| formula | case | theory | remark | average ICOHP of the intact Au–Au back bonds before surface modification, for a lifted surface Au that binds 4 added Cl [eV] | ICOHP averaged over the remaining back bonds to Au after the modification step, for a lifted surface Au bonded to 4 of the added Cl atoms [eV] |
|---|---|---|---|---|---|
| Au(100) surface carrying 8.9 adsorbed chlorine atoms per nm², with no termination before adsorption | 1.34 nm² surface cell | r2SCAN+rVV10 | a rebuilt layer, which a real surface needn't reach; from a provisional projection | -0.83 | -0.07 |